diamond cubic Si (Fd-3m), Cl on Si's site, charge 0, spin 1/2, about C1 symmetry, nucleus: Si with 3 Si at 2.31 Å, 4.35 Å from the atom with the most spin; DD-PBE0 on HSE06 geometries (remark: may be spin-contaminated); net spin on the atom (in its Voronoi cell) -0.242 electrons
monoclinic hafnia, (Li(i)–Al(Hf)) defect complex, charge +1, spin 1/2, about C1 symmetry, nucleus: O with 3 Hf at 2.05 to 2.12 Å, 4.93 Å from the atom with the most spin; r²SCAN on HSE06 geometries; net spin on the atom (in its Voronoi cell) 0.017 electrons
4H-SiC (P63mc), C on Si's site next to P on Si's site, 4H polytype, charge 0, spin 1/2, on the quasi-cubic site of Si and the quasi-cubic site of Si, about C1 symmetry, nucleus: P with 4 C at 1.71 to 1.84 Å, part of the defect, 3.53 Å from the atom with the most spin; r²SCAN on HSE06 geometries (remark: this charge is never the stable one); net spin on the atom (in its Voronoi cell) 0.005 electrons
GaAs (gallium arsenide), Au(Ga), charge 0, spin 1, about C3v symmetry, nucleus: As with 3 Ga at 2.43 to 2.46 Å and 1 Au at 2.53 Å, 2.53 Å from the atom with the most spin, mean of 3 alike; r²SCAN on HSE06 geometries (remark: the ground state is unsure; sensitive to the k-mesh); net spin on the atom (in its Voronoi cell) 0.242 electrons